{"formula": "monoclinic Mg2NbPt3Sb3", "sg": "Cc, #9", "xc": "r²SCAN shifted to the HSE06 gap", "calculated optical absorption onset relative to Eg [eV]": 0.08, "direct optical absorption onset E_onset at 10 μm⁻¹ [eV]": 1.20, "α_direct at λ = 589 nm [per μm]": 37, "theoretical maximum power conversion efficiency of a 0.5 μm thick solar cell from direct absorption [%]": 23.8}